formula  case  functional  remark  result
amorphous Si3N4 with surface densities of 4.3 NH2 and 4.3 NH per nm²  reaction MoF6 → MoF5* + F* at a full inhibitor layer of acetic acid (bound by AcOH + NH2* → C2H3O2* + NH3; 4.3 per nm²), 1.16 nm² cell, gas at 10 Pa  transition-state theory on optB88-vdW//r²SCAN+rVV10  not checked against measurements; from a constrained structure, not a true saddle; its edge-sharing tetrahedra may be unusually reactive; one patch of a glass that a learned potential made; the product can fall back, so it assumes a further step that takes 1 s; the slab has a lower form; with estimated vibrations  log10 of the net rate per site in s⁻¹, ignoring competing reactions (250 °C) -4.0; log10 of the net rate per site in s⁻¹, ignoring competing reactions (400 °C) -6.2; log10 of the net rate per site in s⁻¹, ignoring competing reactions (550 °C) -7.5
amorphous SiO2 with 4.1 OH per nm²  reaction O-H* + WF6 → O-WF5* + HF at a full inhibitor layer of bis(dimethylamino)dimethylsilane (bound by SiMe2(NMe2)2 + H* → SiC4H12N* + C2H7N; 2.1 per nm²), less one molecule per cell,, 1.45 nm² cell, gas at 10 Pa  transition-state theory on optB88-vdW//r²SCAN+rVV10  not checked against measurements; one patch of a glass that a learned potential made; the reference layer relaxed to a lower form; the slab has a lower form; with estimated vibrations  log10 of the net rate per site in s⁻¹, ignoring competing reactions (250 °C) -6.3; log10 of the net rate per site in s⁻¹, ignoring competing reactions (400 °C) -5.0; log10 of the net rate per site in s⁻¹, ignoring competing reactions (550 °C) -4.2
amorphous HfO2 with 6.7×10¹⁴ OH/cm²  reaction O-H* + HfCp(NMe2)3 → O-Hf(C5H5)(NMe2)2* + HNMe2 (HfCp(NMe2)3 = (cyclopentadienyl)tris(dimethylamido)hafnium) at a full inhibitor layer of ethanethiol (bound by EtSH + OH* → C2H5S* + H2O; 3.3 per nm²), less one molecule per cell,, 1.19 nm² cell, gas at 10 Pa  transition-state theory on ωB97M-V//r²SCAN+rVV10  not checked against measurements; a lower path may exist; a spectator ligand has slipped on or left its metal; one patch of a glass that a learned potential made; with estimated vibrations  log10 of the net rate per site in s⁻¹, ignoring competing reactions (150 °C) -8.2; log10 of the net rate per site in s⁻¹, ignoring competing reactions (250 °C) -7.6; log10 of the net rate per site in s⁻¹, ignoring competing reactions (350 °C) -7.5
bare TiN(100)  reaction Mo(NtBu)2(NMe2)2 → Mo(NtBu)2(NMe2)* + NMe2* (Mo(NtBu)2(NMe2)2 = bis(tert-butylimido)bis(dimethylamido)molybdenum) at a full inhibitor layer of pyridine (bound by pyridine → C5H4N* + ½ H2; 4.5 per nm²), less one molecule per cell,, 1.78 nm² cell, gas at 10 Pa  transition-state theory on rev-vdW-DF2//r²SCAN+rVV10  not checked against measurements; a product has no bond to the surface, and might desorb; from a constrained structure, not a true saddle; the product can fall back, so it assumes a further step that takes 1 s; with estimated vibrations  log10 of the net rate per site in s⁻¹, ignoring competing reactions (150 °C) -27.3; log10 of the net rate per site in s⁻¹, ignoring competing reactions (250 °C) -25.7; log10 of the net rate per site in s⁻¹, ignoring competing reactions (350 °C) -24.6
clean W(110) surface  reaction [O]* + Hf(NMe2)4 → NMe2* + [O]Hf(NMe2)3 (Hf(NMe2)4 = tetrakis(dimethylamido)hafnium) at a full inhibitor layer of butanoic acid (bound by nPrCOOH → C4H7O* + O* + ½ H2; 4.0 per nm²), 1.48 nm² cell, gas at 10 Pa  transition-state theory on optB88-vdW//r²SCAN+rVV10  not checked against measurements; an upper limit; from a constrained structure, not a true saddle; the final products' energy is unknown; the true top may be higher; with estimated vibrations  log10 of the net rate per site in s⁻¹, ignoring competing reactions (150 °C) -17.4; log10 of the net rate per site in s⁻¹, ignoring competing reactions (250 °C) -15.4; log10 of the net rate per site in s⁻¹, ignoring competing reactions (350 °C) -14.0
amorphous Al2O3 with 7.2×10¹⁴ OH/cm²  reaction O-[C2H6ClSi]* + MoO2Cl2 → O-MoO2Cl* + [C2H6ClSi]Cl at a full inhibitor layer of dichlorodimethylsilane (bound by SiMe2Cl2 + H* → SiC2H6Cl* + HCl; 3.6 per nm²), 1.11 nm² cell, gas at 10 Pa  transition-state theory on rev-vdW-DF2//r²SCAN+rVV10  not checked against measurements; one patch of a glass that a learned potential made; the slab has a lower form; with estimated vibrations  log10 of the net rate per site in s⁻¹, ignoring competing reactions (250 °C) -18.4; log10 of the net rate per site in s⁻¹, ignoring competing reactions (400 °C) -14.4; log10 of the net rate per site in s⁻¹, ignoring competing reactions (550 °C) -11.8
amorphous Ta2O5 with 4.7 OH per nm²  reaction O-H* + MoO2Cl2 → O-MoO2Cl* + HCl at a full inhibitor layer of butanethiol (bound by BuSH + OH* → C4H9S* + H2O; 3.1 per nm²), 1.27 nm² cell, gas at 10 Pa  transition-state theory on optB88-vdW//r²SCAN+rVV10  not checked against measurements; one patch of a glass that a learned potential made; the slab has a lower form; with estimated vibrations  log10 of the net rate per site in s⁻¹, ignoring competing reactions (250 °C) -1.3; log10 of the net rate per site in s⁻¹, ignoring competing reactions (400 °C) -1.4; log10 of the net rate per site in s⁻¹, ignoring competing reactions (550 °C) -1.5
clean Ru(0001) surface  reaction [C3H8N]* + HfCl4 → Cl* + [C3H8N]HfCl3* at a full inhibitor layer of trimethylamine (bound by NMe3 → C3H8N* + ½ H2; 3.2 per nm²), 1.57 nm² cell, gas at 10 Pa  transition-state theory on rev-vdW-DF2//r²SCAN+rVV10  not checked against measurements; from a constrained structure, not a true saddle; the product can fall back, so it assumes a further step that takes 1 s; the top may be a constrained point on the way into the layer; with estimated vibrations  log10 of the net rate per site in s⁻¹, ignoring competing reactions (150 °C) -3.2; log10 of the net rate per site in s⁻¹, ignoring competing reactions (250 °C) -5.1; log10 of the net rate per site in s⁻¹, ignoring competing reactions (350 °C) -6.4